{"formula": "LiAgTe", "sg": "No. 216", "case": "element: Ag", "xc": "PET-OMAD, harmonic (on a structure that the potential relaxed and DFT didn't)", "lowest Γ-point optical phonon frequency from a machine-learned potential (negative if imaginary) [cm^-1]": 102, "highest zone-centre mode wavenumber from an ML force field neglecting LO/TO splitting [cm^-1]": 229, "MLIP-predicted frequency of the softest cell-doubling mode (negative for an unstable mode) [cm^-1]": -14, "imaginary soft-mode frequency from an ML potential (most negative value, 0 if none) [cm^-1]": -14, "maximum phonon frequency (machine-learning potential) [cm^-1]": 272}
{"formula": "NaAlF4", "sg": "No. 11", "xc": "a learned potential, harmonic, on a structure that the potential relaxed and DFT didn't", "lowest Γ-point optical phonon frequency from a machine-learned potential (negative if imaginary) [cm^-1]": 49, "highest zone-centre mode wavenumber from an ML force field neglecting LO/TO splitting [cm^-1]": 722, "MLIP-predicted frequency of the softest cell-doubling mode (negative for an unstable mode) [cm^-1]": 38, "maximum phonon frequency (machine-learning potential) [cm^-1]": 812, "average phonon frequency from a machine-learning interatomic potential [cm^-1]": 332, "ω_upper/ω_lower of the lowest phonon gap (MLIP, 1 if none)": 1}
{"formula": "NaLiN2O6", "sg": "P21/c", "case": "element: Li", "xc": "a learned potential, harmonic, on a structure that the potential relaxed and DFT didn't", "lowest Γ-point optical phonon frequency from a machine-learned potential (negative if imaginary) [cm^-1]": 85, "highest zone-centre mode wavenumber from an ML force field neglecting LO/TO splitting [cm^-1]": 1508, "MLIP-predicted frequency of the softest cell-doubling mode (negative for an unstable mode) [cm^-1]": 65, "imaginary soft-mode frequency from an ML potential (most negative value, 0 if none) [cm^-1]": 0, "maximum phonon frequency (machine-learning potential) [cm^-1]": 1541, "average phonon frequency from a machine-learning interatomic potential [cm^-1]": 535}
{"formula": "ZrVO3(PO4)", "sg": "No. 198", "xc": "a learned potential, harmonic, on a structure that the potential relaxed and DFT didn't", "lowest Γ-point optical phonon frequency from a machine-learned potential (negative if imaginary) [cm^-1]": 45, "highest zone-centre mode wavenumber from an ML force field neglecting LO/TO splitting [cm^-1]": 1208, "MLIP-predicted frequency of the softest cell-doubling mode (negative for an unstable mode) [cm^-1]": -36, "imaginary soft-mode frequency from an ML potential (most negative value, 0 if none) [cm^-1]": -36, "maximum phonon frequency (machine-learning potential) [cm^-1]": 1231}
{"formula": "In3Ti4Ta3O20", "sg": "No. 35", "xc": "a learned potential, harmonic, on a structure that the potential relaxed and DFT didn't", "lowest Γ-point optical phonon frequency from a machine-learned potential (negative if imaginary) [cm^-1]": -147, "highest zone-centre mode wavenumber from an ML force field neglecting LO/TO splitting [cm^-1]": 858, "MLIP-predicted frequency of the softest cell-doubling mode (negative for an unstable mode) [cm^-1]": -146, "imaginary soft-mode frequency from an ML potential (most negative value, 0 if none) [cm^-1]": -147, "maximum phonon frequency (machine-learning potential) [cm^-1]": 907}
{"formula": "LaPt4Bi", "sg": "No. 216", "xc": "PET-MAD, harmonic (on a structure that the potential relaxed and DFT didn't)", "lowest Γ-point optical phonon frequency from a machine-learned potential (negative if imaginary) [cm^-1]": -28, "highest zone-centre mode wavenumber from an ML force field neglecting LO/TO splitting [cm^-1]": 188, "MLIP-predicted frequency of the softest cell-doubling mode (negative for an unstable mode) [cm^-1]": -31, "imaginary soft-mode frequency from an ML potential (most negative value, 0 if none) [cm^-1]": -31, "maximum phonon frequency (machine-learning potential) [cm^-1]": 188}
{"formula": "KTaS3", "sg": "R3m", "case": "element: K", "xc": "a learned potential, harmonic, on a structure that the potential relaxed and DFT didn't", "lowest Γ-point optical phonon frequency from a machine-learned potential (negative if imaginary) [cm^-1]": 89, "highest zone-centre mode wavenumber from an ML force field neglecting LO/TO splitting [cm^-1]": 410, "MLIP-predicted frequency of the softest cell-doubling mode (negative for an unstable mode) [cm^-1]": -60, "imaginary soft-mode frequency from an ML potential (most negative value, 0 if none) [cm^-1]": -60, "maximum phonon frequency (machine-learning potential) [cm^-1]": 504}
{"formula": "CsK2PdH3", "sg": "No. 123", "xc": "a learned potential, harmonic, on a structure that the potential relaxed and DFT didn't", "lowest Γ-point optical phonon frequency from a machine-learned potential (negative if imaginary) [cm^-1]": 36, "highest zone-centre mode wavenumber from an ML force field neglecting LO/TO splitting [cm^-1]": 1768, "MLIP-predicted frequency of the softest cell-doubling mode (negative for an unstable mode) [cm^-1]": -17, "imaginary soft-mode frequency from an ML potential (most negative value, 0 if none) [cm^-1]": -17, "maximum phonon frequency (machine-learning potential) [cm^-1]": 1768}
{"formula": "KLiAl2B2O7", "sg": "No. 149", "xc": "a learned potential, harmonic, on a structure that the potential relaxed and DFT didn't", "lowest Γ-point optical phonon frequency from a machine-learned potential (negative if imaginary) [cm^-1]": 69, "highest zone-centre mode wavenumber from an ML force field neglecting LO/TO splitting [cm^-1]": 1286, "MLIP-predicted frequency of the softest cell-doubling mode (negative for an unstable mode) [cm^-1]": 32, "imaginary soft-mode frequency from an ML potential (most negative value, 0 if none) [cm^-1]": 0, "maximum phonon frequency (machine-learning potential) [cm^-1]": 1426, "average phonon frequency from a machine-learning interatomic potential [cm^-1]": 528}
{"formula": "Sc2Zr3O9", "sg": "No. 2", "xc": "a learned potential, harmonic, on a structure that the potential relaxed and DFT didn't", "lowest Γ-point optical phonon frequency from a machine-learned potential (negative if imaginary) [cm^-1]": 32, "highest zone-centre mode wavenumber from an ML force field neglecting LO/TO splitting [cm^-1]": 779, "MLIP-predicted frequency of the softest cell-doubling mode (negative for an unstable mode) [cm^-1]": -25, "imaginary soft-mode frequency from an ML potential (most negative value, 0 if none) [cm^-1]": -25, "maximum phonon frequency (machine-learning potential) [cm^-1]": 821}
{"formula": "In5Sb", "sg": "No. 65", "xc": "a learned potential, harmonic, on a structure that the potential relaxed and DFT didn't", "lowest Γ-point optical phonon frequency from a machine-learned potential (negative if imaginary) [cm^-1]": -14, "highest zone-centre mode wavenumber from an ML force field neglecting LO/TO splitting [cm^-1]": 128, "MLIP-predicted frequency of the softest cell-doubling mode (negative for an unstable mode) [cm^-1]": -19, "imaginary soft-mode frequency from an ML potential (most negative value, 0 if none) [cm^-1]": -19, "maximum phonon frequency (machine-learning potential) [cm^-1]": 137}
{"formula": "RbNaTl2Se4", "sg": "I422", "case": "element: Na", "xc": "a learned potential, harmonic, on a structure that the potential relaxed and DFT didn't", "lowest Γ-point optical phonon frequency from a machine-learned potential (negative if imaginary) [cm^-1]": -21, "highest zone-centre mode wavenumber from an ML force field neglecting LO/TO splitting [cm^-1]": 205, "MLIP-predicted frequency of the softest cell-doubling mode (negative for an unstable mode) [cm^-1]": -27, "imaginary soft-mode frequency from an ML potential (most negative value, 0 if none) [cm^-1]": -27, "maximum phonon frequency (machine-learning potential) [cm^-1]": 205}
{"formula": "KIrTe2", "sg": "No. 164", "case": "element: Te", "xc": "a learned potential, harmonic, on a structure that the potential relaxed and DFT didn't", "lowest Γ-point optical phonon frequency from a machine-learned potential (negative if imaginary) [cm^-1]": 96, "highest zone-centre mode wavenumber from an ML force field neglecting LO/TO splitting [cm^-1]": 191, "MLIP-predicted frequency of the softest cell-doubling mode (negative for an unstable mode) [cm^-1]": 28, "imaginary soft-mode frequency from an ML potential (most negative value, 0 if none) [cm^-1]": 0, "maximum phonon frequency (machine-learning potential) [cm^-1]": 191, "average phonon frequency from a machine-learning interatomic potential [cm^-1]": 133}
{"formula": "Ti2ReGe2", "sg": "No. 127", "case": "element: Ge", "xc": "a learned potential, harmonic, on a structure that the potential relaxed and DFT didn't", "lowest Γ-point optical phonon frequency from a machine-learned potential (negative if imaginary) [cm^-1]": 78, "highest zone-centre mode wavenumber from an ML force field neglecting LO/TO splitting [cm^-1]": 341, "MLIP-predicted frequency of the softest cell-doubling mode (negative for an unstable mode) [cm^-1]": -65, "imaginary soft-mode frequency from an ML potential (most negative value, 0 if none) [cm^-1]": -65, "maximum phonon frequency (machine-learning potential) [cm^-1]": 357}
{"formula": "Sr6In4Ge", "sg": "P4/mmm", "xc": "a learned potential, harmonic, on a structure that the potential relaxed and DFT didn't", "lowest Γ-point optical phonon frequency from a machine-learned potential (negative if imaginary) [cm^-1]": -22, "highest zone-centre mode wavenumber from an ML force field neglecting LO/TO splitting [cm^-1]": 136, "MLIP-predicted frequency of the softest cell-doubling mode (negative for an unstable mode) [cm^-1]": -37, "imaginary soft-mode frequency from an ML potential (most negative value, 0 if none) [cm^-1]": -37, "maximum phonon frequency (machine-learning potential) [cm^-1]": 143}
{"formula": "SrCaSi", "sg": "No. 62", "case": "element: Sr", "xc": "a learned potential, harmonic, on a structure that the potential relaxed and DFT didn't", "lowest Γ-point optical phonon frequency from a machine-learned potential (negative if imaginary) [cm^-1]": 76, "highest zone-centre mode wavenumber from an ML force field neglecting LO/TO splitting [cm^-1]": 244, "MLIP-predicted frequency of the softest cell-doubling mode (negative for an unstable mode) [cm^-1]": 51, "imaginary soft-mode frequency from an ML potential (most negative value, 0 if none) [cm^-1]": 0, "maximum phonon frequency (machine-learning potential) [cm^-1]": 275, "average phonon frequency from a machine-learning interatomic potential [cm^-1]": 154}